DFT results

- InAl3Sb3As [#156]: PBEsol heat of formation -0.13 eV/atom
- BaIrGa6 [#123]: PBEsol heat of formation -0.45 eV/atom
- Ta2Ag9Ni [I4/mmm], I4/mmm order with 67% unlike pairs: r²SCAN+rVV10 (remark: doubtful: it includes the strain energy of another functional's geometry) heat of formation 0.54 eV/atom
- In2Sb4O8BrCl [I4/mmm]: rSCAN heat of formation -1.54 eV/atom